DFT results

When cubic SrTiO3 (Pm-3m) with La on 6.25% of the Sr sites (1.0×10²¹ cm⁻³) (periodic array of neutral dopants, at the undoped r2SCAN lattice, no spin-orbit coupling) is calculated with r2SCAN (remark: not checked against measurements; forms that distort the whole host were lower), the Fermi level relative to the conduction band minimum is 0.151 eV.

When c-SrTiO3:Ta (Pm-3m) with Ta_Ti on 6.25% of Ti sites, 1.0×10²¹ cm⁻³ (periodic dopants in charge state q = 0, undoped lattice parameters from r2SCAN, w/o SOC) is calculated with HSE06 on r²SCAN geometries (remark: not checked against measurements; forms that distort the whole host were lower), the Fermi level relative to the conduction band minimum is 0.182 eV.

When anatase TiO2 (I41/amd) doped with Cl on 3.12% of the O sites (1.8×10²¹ cm⁻³) (neutral-dopant supercell, cell held at the pristine r2SCAN lattice, mirror-only site symmetry, spin-orbit coupling omitted) is calculated with HSE06 on r²SCAN geometries (remark: not checked against measurements), the EF − EC (rigid-band approximation, undoped host at the same electron concentration) is 0.495 eV and the D(EF) for rigid bands of the pure host at matched electron density is 7.6e+21 per eV per cm³.

When Al-doped Zn2SnO4 (P4122), 6.25% Al_Zn, 1.5×10²¹ cm⁻³ (neutral dopants periodically arranged on sites of symmetry 2 with 6-fold oxygen coordination, undoped lattice constants from r2SCAN, SOC omitted) is calculated with LAK on r²SCAN geometries (remark: not checked against measurements), the EF − EC (rigid-band approximation, undoped host at the same electron concentration) is 1.361 eV and the D(EF) for rigid bands of the pure host at matched electron density is 2.2e+21 per eV per cm³.

We ran r2SCAN on In-doped Zn2SnO4 (P4122), 6.25% In_Zn, 1.5×10²¹ cm⁻³ (neutral dopants periodically arranged on sites of symmetry 2 with 6-fold oxygen coordination, undoped lattice constants from r2SCAN, SOC omitted) (remark: not checked against measurements; another form is close in energy, and other methods may prefer it) and found that its Fermi level relative to the conduction band minimum is 1.386 eV.